Calculated properties

Task: estimate the HSE06 hybrid DFT result for the Fe–P complex (Fe_Ga–P_N) in wurtzite GaN (charge 0, spin 5/2, about C3v symmetry, nucleus: N with 3 Ga at 1.94 Å and 1 Fe at 1.95 Å, 1.95 Å from the atom with the most spin, mean of 3 alike).
Answer: ¹⁴N principal hyperfine coupling constant (smallest in magnitude) 3.39 MHz, ¹⁴N principal hyperfine coupling constant (middle by magnitude) 3.51 MHz, ¹⁴N HFC tensor principal value of greatest magnitude 6.10 MHz and core-polarization contribution to the ¹⁴N isotropic hyperfine coupling constant -1.54 MHz

Q: What does HSE06 hybrid DFT give for the C–Zr complex (C_N–Zr_Al) in wurtzite AlN (charge -1, spin 1/2, about Cs symmetry, nucleus: N with 4 Al at 1.89 to 1.91 Å, 3.52 Å from the atom with the most spin) (remark: rough, as it's sensitive to the k-mesh)?
A: The ¹⁴N principal hyperfine coupling constant (smallest in magnitude) is 4.16 MHz, the ¹⁴N principal hyperfine coupling constant (middle by magnitude) is 4.21 MHz, the ¹⁴N HFC tensor principal value of greatest magnitude is 4.88 MHz and the core-polarization contribution to the ¹⁴N isotropic hyperfine coupling constant is -0.01 MHz.

Q: What does HSE06 hybrid DFT give for the vacancy–H complex (Vac_B–H_i) in c-BN (charge +1, spin 3/2, about C3v symmetry, nucleus: N with 1 H at 1.03 Å and 3 B at 1.56 Å, 2.78 Å from the atom with the most spin) (remark: a state with opposed spins is lower; not HSE06's ground state)?
A: The ¹⁴N principal hyperfine coupling constant (smallest in magnitude) is -0.01 MHz, the ¹⁴N principal hyperfine coupling constant (middle by magnitude) is -0.01 MHz, the ¹⁴N HFC tensor principal value of greatest magnitude is 4.58 MHz and the core-polarization contribution to the ¹⁴N isotropic hyperfine coupling constant is -1.71 MHz.

Q: What does HSE06 hybrid DFT give for a Mn substitutional on Si in Si2N2O in Cmc21 (charge +1, spin 1, about C1 symmetry, nucleus: N with 1 Mn at 1.76 Å and 2 Si at 1.76 Å, 1.76 Å from the atom with the most spin, the lower in isotropic coupling's size of 2 such)?
A: The ¹⁴N principal hyperfine coupling constant (smallest in magnitude) is 1.10 MHz, the ¹⁴N principal hyperfine coupling constant (middle by magnitude) is -3.46 MHz, the ¹⁴N HFC tensor principal value of greatest magnitude is -8.48 MHz and the core-polarization contribution to the ¹⁴N isotropic hyperfine coupling constant is -0.57 MHz.

Task: estimate the HSE06 hybrid DFT result for a Pd substitutional on Si in β-Si3N4 (charge -1, spin 3/2, about Cs symmetry, nucleus: N with 2 Si at 1.68 Å and 1 Pd at 1.95 Å, 1.95 Å from the atom with the most spin) (remark: the ground state is unsure).
Answer: ¹⁴N principal hyperfine coupling constant (smallest in magnitude) 7.06 MHz, ¹⁴N principal hyperfine coupling constant (middle by magnitude) 14.3 MHz, ¹⁴N HFC tensor principal value of greatest magnitude 18.6 MHz and core-polarization contribution to the ¹⁴N isotropic hyperfine coupling constant -6.04 MHz